Simulation summary

PBEsol + defect scattering theory predicts that an oxygen–vacancy defect pair (O(i)–V(Ni)) in orthorhombic dinickel silicide (Ni2Si) (space group Pnma) (V_Ni on 4c, nearest neighbor of the site Si at 2.32 Å) (remark: not checked against measurements) has a direction-averaged residual resistivity per atomic percent in the dilute limit of 26.8 μΩ cm per at.%. RPBE + defect scattering theory predicts that a nitrogen–vacancy defect pair (N(i)–V(Al)) in orthorhombic Al2Ti intermetallic (space group Cmmm) (Al vacancy at the 4j site, setting with a < b) (remark: not checked against measurements) has a direction-averaged residual resistivity per atomic percent in the dilute limit of 34.4 μΩ cm per at.%. RPBE + defect scattering theory gives interstitial C next to a vacancy of Al in Al3Zr (space group Pm-3m) (remark: not checked against measurements) a dilute-limit defect resistivity per at.% of 12.7 μΩ cm per at.%. r2SCAN + defect scattering theory predicts that a single additional Cl atom in orthorhombic rhodium monosilicide (RhSi) (space group Pnma) (kick-out configuration on an Si site) (remark: not checked against measurements; only the initial slope, as a whole at.% may add far less; less reliable, as a host atom has left its site; may depend on the cell's size) has a direction-averaged residual resistivity per atomic percent in the dilute limit of 235 μΩ cm per at.%, a dilute-limit defect resistivity per at.% for current along a of 483 μΩ cm per at.%, a b-axis residual resistivity per atomic percent in the dilute limit of 77.9 μΩ cm per at.% and a residual resistivity increase per at.% of defects along [001], dilute limit of 143 μΩ cm per at.%. LAK + defect scattering theory predicts that a nitrogen–vacancy defect pair (N(i)–V(Al)) in tetragonal Al3Hf intermetallic (space group I4/mmm) (vacancy on the 4d Al site, in a hole beside the vacant site, D022 structure) (remark: not checked against measurements) has a direction-averaged residual resistivity per atomic percent in the dilute limit of 25.8 μΩ cm per at.%. r2SCAN + defect scattering theory gives Cl on Al's site near Al on Ru's site in tetragonal Ru2Al3 intermetallic (space group I4/mmm) (remark: not checked against measurements) a direction-averaged residual resistivity per atomic percent in the dilute limit of 59.2 μΩ cm per at.%, a dilute-limit defect resistivity per at.% for current along a of 41.5 μΩ cm per at.% and a residual resistivity increase per at.% of defects along [001], dilute limit of 94.5 μΩ cm per at.%. LAK + defect scattering theory gives an added Mo atom in Mo3Si (space group Pm-3n) (having taken the site of one Si, which it pushed off) (remark: not checked against measurements; less reliable, as a host atom has left its site) a dilute-limit defect resistivity per at.% of 48.4 μΩ cm per at.%. r2SCAN + defect scattering theory gives interstitial O next to a vacancy of Al in Al (space group Fm-3m) a dilute-limit defect resistivity per at.% of 4.30 μΩ cm per at.%. r2SCAN + defect scattering theory predicts that an oxygen–vacancy defect pair (O(i)–V(Si)) in rhombohedral calcium disilicide (CaSi2) (space group R-3m) (V_Si on 6c, nearest neighbor of the site Si at 2.38 Å) (remark: not checked against measurements) has a direction-averaged residual resistivity per atomic percent in the dilute limit of 98.8 μΩ cm per at.%, a dilute-limit defect resistivity per at.% for current along a of 82.4 μΩ cm per at.% and a residual resistivity increase per at.% of defects along [001], dilute limit of 132 μΩ cm per at.%. LAK + defect scattering theory gives a nitrogen–vacancy defect pair (N(i)–V(Cu)) in monoclinic CuAl intermetallic (space group C2/m) (Cu(4i) vacancy, first neighbor Al at 2.49 Å, β = 125°) (remark: not checked against measurements) a direction-averaged residual resistivity per atomic percent in the dilute limit of 22.9 μΩ cm per at.%. LAK + defect scattering theory gives N at a vacancy of Ni near Ni on Al's site in trigonal Ni2Al3 intermetallic (space group P-3m1) (replacing one 1a Al atom) (remark: not checked against measurements) a direction-averaged residual resistivity per atomic percent in the dilute limit of 37.3 μΩ cm per at.%. PBEsol + defect scattering theory predicts that a hydrogen–vacancy defect pair (H(i)–V(Nb)) in tetragonal niobium trialuminide (Al3Nb) (space group I4/mmm) (D0_22 structure) (remark: not checked against measurements; only the initial slope, as a whole at.% may add far less; may not be converged with the cell's size) has a direction-averaged residual resistivity per atomic percent in the dilute limit of 68.3 μΩ cm per at.%. RPBE + defect scattering theory predicts that an oxygen–vacancy defect pair (O(i)–V(Al)) in cubic Al2Y intermetallic (space group Fd-3m) (remark: not checked against measurements) has a dilute-limit defect resistivity per at.% of 46.2 μΩ cm per at.%. r2SCAN + defect scattering theory predicts that the rearranged defect that replaces one Pd with C in orthorhombic palladium monosilicide (PdSi) (space group Pnma) (remark: not checked against measurements; less reliable, as a host atom has left its site) has a direction-averaged residual resistivity per atomic percent in the dilute limit of 34.6 μΩ cm per at.%, a dilute-limit defect resistivity per at.% for current along a of 24.8 μΩ cm per at.%, a b-axis residual resistivity per atomic percent in the dilute limit of 36.0 μΩ cm per at.% and a residual resistivity increase per at.% of defects along [001], dilute limit of 43.0 μΩ cm per at.%. PBEsol + defect scattering theory gives a single additional Cl atom in cubic Al3Lu intermetallic (space group Pm-3m) (kick-out configuration on an Al site) (remark: not checked against measurements; a host atom left its site as it relaxed) a dilute-limit defect resistivity per at.% of 31.2 μΩ cm per at.%. LAK + defect scattering theory predicts that a single additional Ru atom in orthorhombic ruthenium silicide (Ru2Si) (space group Pnma) (kick-out configuration on an Si site) (remark: not checked against measurements; less reliable, as a host atom has left its site; may depend on the cell's size) has a direction-averaged residual resistivity per atomic percent in the dilute limit of 117 μΩ cm per at.%.